Computed values

AsLi2O6Ta (R3)
functional: DFT (PBE)
remark: without LO-TO splitting
highest Γ-point phonon frequency: 735 cm-1

hcp Mg (P6_3/mmc), ε_biax = +1.5% in the (10-10) plane
functional: PET-OMAD-S (machine-learned potential)
remark: without LO-TO splitting
highest Γ-point phonon frequency: 237 cm-1
lab value: unstrained Mg (hcp, P63/mmc): highest zone-centre phonon 7.23 THz (290 K, Γ3+ mode, from force-constant fit to measured phonon data)